Calculated properties

DFT (r2SCAN) gives triclinic CsAlC2S5O in P1 a cell volume per atom of 22.0 A^3/atom. DFT (r2SCAN) predicts that hexagonal SrPdP in P63/mmc has an ab-plane electron-phonon resistivity at room temperature of 18.15 μΩ·cm, a λ of 0.486 and an electronic mean free path at room temperature of 7.008 nm. HISS gives cubic Ra2ZnSeO6 in Fm-3m (remark: without LO-TO splitting) a highest-frequency Γ mode without LO–TO splitting of 691 cm⁻¹. rVV10 gives monoclinic As4O2S2TeSe in Cm a formation energy of -0.45 eV atom⁻¹. DFT (LDA) gives FeSn2 in Fmmm a magnetic moment of 0.00 μB/atom. PET-OMAD-S (machine-learned potential) predicts that hexagonal Hf3CN2 in P-62m has a B0 of 234 GPa. DFT (r2SCAN) predicts that hexagonal Hf6NiSb2 in P-62m has a formation energy of -0.55 eV atom⁻¹. hybrid DFT (HSE06) predicts that rhombohedral Zn2Ga3AlO8 in R-3m (under biaxial strain of -3% in the (0001) plane) has a calculated Eg (direct) of 5.069 eV.